DFT results

Cd3SSeTe (P3m1, No. 156), neutral Cd vacancy defect (Vac(Cd)) (next to 3 S and 1 Te), 36-atom supercell, elemental reference states | DFT (r2SCAN) | defect formation enthalpy ΔHf 3.5 eV